Computed values

With PBEsol, we obtain for Fe substituting for Cd in CdCr2Se4 (I41/amd) (1 in 4) a M$_{tot}$ per cell of 28 μB and a largest local magnetic moment (spin contribution) of 3.109 μB. Calculations on the Co$_{3}$FeB$_{2}$ (110) surface (Fmm2) (5.5 Å film) with PET-OMat-S (machine-learned potential) yield a surface energy of 2.6 J/m2. With PBEsol, we obtain for Al substituting for Si in ZnSiO3 (R32) (1 in 8) (remark: doubtful) a M$_{tot}$ per cell of 0.176 μB and a largest local magnetic moment (spin contribution) of 0.014 μB. Calculations on As substituting for C in 2H-SiC (P63mc) (1 in 18) with PBE yield a calculated largest gap near E$_{F}$ of 2.028 eV and a calculated HOMO-LUMO gap of 0.000 eV. In the lab, undoped SiC (2H, P63mc) shows a band gap of 3.2 eV. Calculations on Ti$_{2}$PbSrO$_{6}$ (I$\bar{4}$2m) with LDA yield a cell volume per atom of 12 Å³/atom. Calculations on the bcc wolfram (111) surface (6.4 Å film) with PBE yield a work function φ of 3.6 eV. Experimentally, it has a work function of 4.41 eV (bcc, (111) face). Calculations on the (001) surface plane of nickel monohydride (NiH) (Fm$\bar{3}$m) (11.0 Å film) with PBEsol yield a work function φ of 4.9 eV. With PBE, we obtain for PdLi (P$\bar{6}$m2) (remark: doubtful: it includes the strain energy of another functional's geometry) an enthalpy of formation of -0.4 eV/atom. Calculations on luzonite-type In$_{0.25}$Ga$_{0.75}$N with PBE+D3 yield a cell volume per atom of 13 Å³/atom. Calculations on the PdRh (110) surface (P4/mmm) (7.7 Å film) with PBE yield a work function φ of 5.1 eV. Calculations on a P$_{\mathrm{C}}$ center (site 1 of 3) in Ta$_{4}$C$_{3}$ (R3m) (1 in 12) with PBE yield a substitution energy of 2.0 eV. Calculations on the Sn$_{2}$Au (111) surface (Fm$\bar{3}$m) (7.7 Å film) with PBEsol yield an average nearest-neighbor distance of 2.846 Å, an extent of the slab's atomic coordinates along the surface normal of 5.731 Å and a minimum interatomic distance of 2.796 Å. With PBEsol, we obtain for TaWSi4 (Cmmm) a near-Fermi-level density of states (DOS, window half-width ≈ 0.4 eV) of 0.251 states/eV per atom. Calculations on ordered Ba$_{3}$Si$_{0.5}$Ge$_{0.5}$I$_{2}$ (Fdd2) with SevenNet-0 (machine-learned potential) (remark: without LO-TO splitting) yield a top zone-centre optical mode of 214 cm^-1. With HSE06@PBE, we obtain for the GeSi$_{2}$N$_{4}$ (010) surface (P2$_{1}$/m) (7.4 Å film) a calculated lowest direct bandgap of 2.245 eV. With PBEsol, we obtain for the (11-20) surface of CaCdF4 (R-3m) (7.6 Å film) a surface energy of 0.6 J/m2. With PBE, we obtain for the VCrP$_{2}$ (010) surface (Imm2) (9.4 Å film) (remark: doubtful) a surface energy of 2.5 J/m2. Calculations on the 2H-gallium monoarsenide (10$\bar{1}$0) surface (10.6 Å film) with PBE yield a calculated bandgap energy of 0.9 eV. In experiments on bulk GaAs (phase not stated), the band gap is 1.42 eV (300 K, from Varshni fit). Calculations on FeLa$_{2}$ScO$_{6}$ (R$\bar{3}$) with PBEsol (remark: not the ground state; doubtful) yield a ρ of 6.309 g cm⁻³, an average nearest-neighbor distance of 2.086 Å, an a of 5.661 Å and a length of lattice vector c of 13.50 Å. Calculations on the ordered PbS$_{0.5}$Se$_{0.5}$ (110) surface (P4/mmm) (9.0 Å film) with r2SCAN yield a conduction band minimum below the vacuum level of 3.5 eV. Calculations on the Heusler Co$_{2}$MnSi (110) surface (3.9 Å film) with PBEsol yield a magnetic moment per atom of 1.1 Bohr magnetons per atom. With PBE, we obtain for ordered Sn$_{0.5}$Ge$_{0.5}$O$_{2}$ (Cmmm) a cell volume per atom of 11 Å³/atom. Calculations on ordered AlP$_{0.2}$Sb$_{0.2}$As$_{0.6}$ (Cm) with PBEsol yield an orientationally averaged effective hole mass (harmonic average) of 0.330 m_0 and an alloy formation enthalpy from the Imm2 parent compounds Al$_{5}$PAs$_{4}$ and Al$_{5}$PSb$_{4}$ of 12.69 meV per atom. With r2SCAN, we obtain for a V$_{\mathrm{Mg}}^{×}$ center (next to 2 Ca and 10 Mg) in NbMg$_{14}$Ca (P$\bar{6}$m2) (48-atom cell) a near-Fermi-level density of states (DOS, window half-width ≈ 0.4 eV) of 0.536 states/eV per atom. With PBE+D3(BJ), we obtain for the BiAgAsI (11$\bar{2}$0) surface (R3m) (8.3 Å film) (remark: doubtful: the cells may differ in a second way, such as a distortion that only some of them made, so their differences needn't come from the stated change) an ionization energy of 5.0 eV. With PET-OMAD-S (machine-learned potential), we obtain for the (11-20) surface of In3Al2P5 (R3m) (6.1 Å film) a surface energy of 0.8 J/m2. Calculations on a N$_{\mathrm{B}}$ center in CrB-type niobium monoboride (1 in 14) with PBE (remark: doubtful: it includes the strain energy of another functional's geometry) yield a substitution energy of 1.8 eV. Calculations on a Ga$_{\mathrm{Si}}$ center (site 1 of 3) in ordered PtNi$_{3}$Ge$_{0.5}$Si$_{1.5}$ (Pm) (1 in 6) with PBEsol yield a near-Fermi-level density of states (DOS, window half-width ≈ 0.4 eV) of 0.376 states/eV per atom. Calculations on the face-centered cubic gold (111) surface (11.8 Å film) with PBEsol+D3(BJ) yield a work function φ of 5.3 eV. Experiment gives the (111) surface of Au (Fm-3m) a work function of 5.3 eV (single crystal, (111) face). With r2SCAN, we obtain for the rocksalt thorium monosulphide (110) surface (10.0 Å film) a surface energy of 1.3 J/m2. With PBE, we obtain for the Sn$_{2}$CuPt (010) surface (Pnnm) (10.5 Å film) a near-Fermi-level density of states (DOS, window half-width ≈ 0.2 eV) of 0.558 states/eV per atom. Calculations on MoSTe (R3m) with RPBE yield a calculated lowest direct bandgap of 1.522 eV.